Simulation summary

Ca2LaTaO6 (P21/c)
functional: MACE-MPA-0 (machine-learned potential)
volume: 14.3 Å³ per atom